TiFe2Pt9 (P4/mmm, no. 123) / r2SCAN / C11 357 GPa / C12 200 GPa / C13 201 GPa / C33 353 GPa / C44 124 GPa / C66 126 GPa